Calculated properties

r2SCAN's bands and phonons, by Fröhlich's formula predicts that monoclinic wolframite scandium niobate has a dimensionless Fröhlich carrier–phonon coupling (greater of α_e and α_h, r²SCAN phonons) of 3.5.

r2SCAN's bands and phonons, by Fröhlich's formula predicts that orthorhombic Ba2 Ga1 Te5 Y1 (Cmc21) has a dimensionless Fröhlich carrier–phonon coupling (greater of α_e and α_h, r²SCAN phonons) of 1.5.

r2SCAN's bands and phonons, by Fröhlich's formula gives zinc-blende beryllium oxide a dimensionless Fröhlich carrier–phonon coupling (greater of α_e and α_h, r²SCAN phonons) of 2.6.